When a Sc–Ti defect pair (ScSi–TiSi) in 4H-SiC (4H polytype, charge 0, spin 1/2, on the quasi-cubic site of Si and the quasi-cubic site of Si, about C1 symmetry, nucleus: Sc with 4 C at 2.08 to 2.17 Å, part of the defect, 2.17 Å from the atom with the most spin) is calculated with DD-PBE0 on HSE06 geometries (remark: transition-metal guests' couplings missed their lab check), the scandium-45 isotropic hyperfine constant is 35.8 MHz and the ⁴⁵Sc dipolar hyperfine coupling constant T (A_∥ = a_iso + 2T) is 29.7 MHz. We ran r²SCAN on HSE06 geometries on a Sc–Sc defect pair (ScZr–ScZr) in monoclinic ZrO2 (charge -1, spin 1/2, about C1 symmetry, nucleus: Sc with 7 O at 2.06 to 2.27 Å, part of the defect, 2.15 Å from the atom with the most spin) (remark: transition-metal guests' couplings missed their lab check; this charge is never the stable one) and found that its scandium-45 isotropic hyperfine constant is -16.5 MHz and its ⁴⁵Sc dipolar hyperfine coupling constant T (A_∥ = a_iso + 2T) is 0.35 MHz. We ran PBEsol on HSE06 geometries on a Sc–H defect pair (Sc_Hf–H_i) in ordered Hf0.5Zr0.5O2 (space group Pc) (polar orthorhombic phase, Hf and Zr in alternate (001) planes, charge -1, spin 1/2, about C1 symmetry, nucleus: Sc with 7 O at 2.10 to 2.32 Å and 1 H at 2.36 Å, part of the defect, 3.77 Å from the atom with the most spin) (remark: transition-metal guests' couplings missed their lab check; this charge is never the stable one) and found that its scandium-45 isotropic hyperfine constant is -2.99 MHz and its ⁴⁵Sc dipolar hyperfine coupling constant T (A_∥ = a_iso + 2T) is -0.45 MHz. When a Mn–Sc defect pair (MnGa–ScGa) in GaN (charge +1, spin 3/2, about Cs symmetry, nucleus: Sc with 4 N at 2.04 to 2.12 Å, part of the defect, 3.16 Å from the atom with the most spin) is calculated with PBEsol on HSE06 geometries (remark: transition-metal guests' couplings missed their lab check), the scandium-45 isotropic hyperfine constant is 3.92 MHz and the ⁴⁵Sc dipolar hyperfine coupling constant T (A_∥ = a_iso + 2T) is 0.62 MHz. We ran HSE06 on a Sc–Ti defect pair (ScAl–TiAl) in AlN (charge -1, spin 1, about Cs symmetry, nucleus: Sc with 4 N at 2.05 to 2.09 Å, part of the defect, 2.85 Å from the atom with the most spin) (remark: transition-metal guests' couplings missed their lab check; the orbital term is left out, and may be large) and found that its scandium-45 isotropic hyperfine constant is -7.31 MHz and its ⁴⁵Sc dipolar hyperfine coupling constant T (A_∥ = a_iso + 2T) is 4.46 MHz. We ran r²SCAN on HSE06 geometries on a F–Sc defect pair (FO–ScHf) in monoclinic HfO2 (charge +1, spin 1/2, on the O site with 3 Hf at a mean 2.08 Å, about C1 symmetry, nucleus: Sc with 6 O at 2.09 to 2.21 Å and 1 F at 2.19 Å, part of the defect, 2.16 Å from the atom with the most spin) (remark: transition-metal guests' couplings missed their lab check) and found that its scandium-45 isotropic hyperfine constant is -12.1 MHz and its ⁴⁵Sc dipolar hyperfine coupling constant T (A_∥ = a_iso + 2T) is 0.24 MHz.